Crystal & Case & Theory & Remark & Ionization energy from the bulk VBM averaged over both surfaces [eV] \\
\hline
a free-standing (112) film of 8 cation layers cut from tetragonal (P42/nmc) HfO2 & indexed on a 3.6 × 3.6 × 5.2 Å cell, with 1 × (O replaced by 2 F) on each face per 36 Å² cell & one-shot HSE06 on r2SCAN+rVV10 orbitals and geometries & this method missed its lab check; it may have no barrier to the lower form; only metastable; the k-mesh can miss a band edge & 9.83 \\